formula, case, functional, average Li-Li separation across bridges [Å], average length of the Li–N bonds [Å], minimum intermolecular H–H distance [Å], shortest intermolecular C···H distance [Å], minimum intermolecular C–C distance [Å]
solid Li2(C11H25N2Si)2 (C11H25N2Si has SMILES CC(C)[N-][Si](C)(C)CN1CCCCC1), "molecular crystal, space group C2/c, 2 formula units per primitive cell", rev-vdW-DF2, 2.353, 2.052, 2.21, 2.96, 3.59